Computed values

Compound; Symmetry; System; Theory; Long-wave refractive index by independent particles; Long-wave birefringence by independent particles; experimental value
triclinic Hg7Ga11Ge7P25; P1; gap: HSE06, wavelength: 827, thickness: 500; r2SCAN with independent particles and HSE06's gap, at long wavelengths; 3.30; 0.032; -
rhombohedral Fe3VO6; R3; gap: HSE06, wavelength: 589, thickness: 500; r2SCAN+U with independent particles and HSE06's gap, at long wavelengths; 2.44; 0.087; -
rhombohedral lead zirconate; R3c; gap: HSE06, wavelength: 589, thickness: 500; r2SCAN+rVV10 with independent particles and HSE06's gap, at long wavelengths; 2.32; 0.030; PbZrO3 (Pbam): refractive index = 2.16 (at 589 nm, least principal value)
orthorhombic CsBi2CuS4; Cmc2_1; gap: HSE06, wavelength: 589, thickness: 500; r2SCAN+rVV10 with independent particles and HSE06's gap, at long wavelengths; 3.19; 0.215; -
AgInP2Se6; P-31c; gap: G0W0, wavelength: 475, thickness: 500; r2SCAN+rVV10 with independent particles and G0W0's gap, at long wavelengths; 2.80; 0.350; -
orthorhombic CsMgIrF6; Imma; gap: HSE06, wavelength: 589, thickness: 500; r2SCAN with independent particles and HSE06's gap, at long wavelengths; 1.57; 0.062; -
BaCu2ThSe4; C2/m; gap: HSE06, wavelength: 589, thickness: 500; r2SCAN+rVV10 with independent particles and HSE06's gap, at long wavelengths; 2.64; 0.107; -
hexagonal TiSbI3Cl4; P6_3mc; gap: HSE06, wavelength: 589, thickness: 500; r2SCAN+D4 with independent particles and HSE06's gap, at long wavelengths; 2.17; 0.135; -